At the LAK on r2SCAN geometries level, a Ga atom (bonded to 4 O; 2.94 Å from the defect) at an O vacancy (charge +2; the missing O was bonded to 2 In, 1 Ga and 1 Zn; nearest metals In at 2.3 Å, In at 2.3 Å, Zn at 2.5 Å, Ga at 2.9 Å and In at 3.3 Å) in amorphous In-Ga-Zn-O (In:Ga:Zn = 5:1:3) (remark: such values missed their lab check; a learned potential made the glass; the structure isn't a minimum in HSE06; includes a lasting rearrangement of the glass; the sign means little, as η is near 1) shows a quadrupole coupling C_Q of ⁷¹Ga of 21.9 MHz.